First-principles data

At the r2SCAN+rVV10 level, the reaction W-O + NH3 → W-NH2 + H-O of one molecule with one W-O bond in amorphous WO3 network (before reaction, molecule adjacent to a single bond of length 1.94 Å selected for low TS energy, target W bound to 5 O, departing O bound to 2 W with a bond angle of 105°) (remark: a learned potential made the glass; other bonds change too; its cells are open ones, with large voids) shows a net charge on the attacked W by Bader partitioning of 3.05 e, a leaving O Bader charge of -1.05 e, a Bader charge on the N atom of the molecule of -1.27 e and a transferred-H Bader charge of 0.52 e.